First-principles data

Within r²SCAN+rVV10, the reaction HfCp(NMe2)3 → Hf(C5H5)(NMe2)2* + NMe2* (HfCp(NMe2)3 = (cyclopentadienyl)tris(dimethylamido)hafnium) at a full inhibitor layer of aniline (bound by aniline → C6H6N* + ½ H2; 1.9 per nm²) on bare Ru(0001) (1.57 nm² cell) (remark: an unconfirmed saddle) is found to have a reacting Hf-N distance at the transition state of 3.27 Å and a reacting N-Ru distance at the transition state of 2.83 Å.

gaseous BiOF⁺ (doublet, cation of: fluorooxobismuth) was studied in ωB97X-D3(BJ), where its Bi-O distance equals 2.012 Å, its Bi-F distance equals 1.941 Å and its F-Bi-O angle equals 92 degrees.

Within PBEsol ΔSCF on r²SCAN geometries, an O atom (bonded to 1 Ti at 1.92 Å and 3 Hf at 2.19 to 2.43 Å; bonded to the added Ti; 4.2 Å into the monoclinic HfO2(010) from the electrode's outer plane) at Ti on Hf's site (3.2 Å into the monoclinic HfO2(010) from the electrode's outer plane) in a stack of TiN(001)/m-HfO$_{2}$(010)/TiN(001) stack with 3.7 extra O atoms per nm² (remark: atoms' shifts narrowly missed their lab check; one small model of the interface) is found to have a core-level O 1s binding-energy shift (relative to the same atom without the defect) of 0.06 eV, an initial-state part of the O 1s shift (relative to the same atom without the defect) of 0.33 eV and a final-state (screening) part of the O 1s shift (relative to the same atom without the defect) of -0.27 eV.

Within ωB97M-V/C-PCM//B3LYP-D4, the H$_{3}$PO$_{4}$-induced splitting of the Si–N bond in a water-solvated silicon nitride cluster (Si(NH$_{2}$)(OH)$_{2}$-NHSiH$_{3}$) (3 further explicit waters, etchant at 1 mol/L, associative path) (remark: this method missed its lab check) is found to have a Gibbs energy of the product complex relative to the separated reactants (25 °C) of -17.8 kJ/mol.

(diisopropylamino)silane adsorbed on a full inhibitor layer of butanethiol (bound by BuSH → C4H9S* + ½ H2; 6.1 per nm²) on bare Cu(111) surface (1.48 nm² cell, gas at 10 Pa) was studied in transition-state theory on r²SCAN+rVV10 (remark: not checked against measurements; with estimated vibrations), where its log10 of the equilibrium fractional coverage by the intact molecule, ignoring reactions (250 °C) equals -11.0.

a neutral B atom interacting with a neutral Mo atom in vacuum (lowest electronic state found, positive if the Mo end is positive) was studied in scalar-relativistic r²SCAN, where its dipole moment (0.9 Å apart) equals -0.60 D, its dipole moment (1 Å apart) equals 2.53 D, its dipole moment (1.1 Å apart) equals 3.69 D, its dipole moment (1.2 Å apart) equals 4.17 D, its dipole moment (1.3 Å apart) equals 3.95 D and its dipole moment (1.4 Å apart) equals 4.21 D.

Pt on Hf's site in HfZrO4 (Pc) (net spin 0 μB at charge 0 and 1 μB at charge -1) was studied in r²SCAN + one-dimensional multiphonon theory with HSE06 coupling (remark: from an extrapolated curve; such values missed their lab check badly, and real capture can be far faster), where its direct multiphonon capture cross-section at 300 K (electron capture at charge 0) equals 2.4e-16 cm².

Within ωB97M-V//ωB97X-D3(BJ), the gas-phase dissociative ionization e⁻ + SiEtCl → SiCl⁺ + C2H5 + 2 e⁻ (remark: not checked against measurements) is found to have a thermochemical threshold energy at 0 K of 10.13 eV.

An O atom (bonded to 2 Ga and 1 Zn; 3.02 Å from the defect) at an O vacancy (charge +2; the missing O was bonded to 3 Ga; nearest metals Ga at 2.5 Å, Ga at 2.7 Å, Ga at 3.3 Å, Zn at 3.3 Å and Zn at 3.4 Å) in amorphous InGaZnO_x (In/Ga/Zn molar ratio 1/2/1) was studied in r2SCAN (remark: such values missed their lab check; a learned potential made the glass; includes a lasting rearrangement of the glass), where its quadrupole coupling C_Q of ¹⁷O equals -6.11 MHz and its field-gradient asymmetry η equals 0.57.

Within r²SCAN+rVV10, an inhibitor layer of N,N-dimethylaniline (bound by PhNMe2 → C8H10N* + ½ H2) on bare Mo(110) surface (1.54 nm² cell, 0.7 molecules per nm²) is found to have a fraction of the surface covered by the molecules' van der Waals spheres of 0.32, a diameter of the widest opening of 7.6 Å and a mean height of the molecules' top atoms above the surface of 4.3 Å.

anatase TiO2 with 1 Ca for Ti and 2 Ta for Ti in 8 formula units (lowest arrangement found, stress-free) was studied in r²SCAN+rVV10 (remark: this method missed its lab check; these methods wrongly put other TiO2 phases below rutile), where its energy relative to the rutile phase equals -4.7 meV per formula unit.

Within r2SCAN, C54 TiSi$_{2}$ with Ni substituted on Si sites at the (011) twin boundary (substituting for Si 1.1 Å from the boundary plane, one solute atom per 1.13 nm², with a the shortest axis and c the longest) (remark: not checked against measurements) is found to have a segregation energy from a substitutional site in bulk TiSi2 (negative if bound) of -0.55 eV.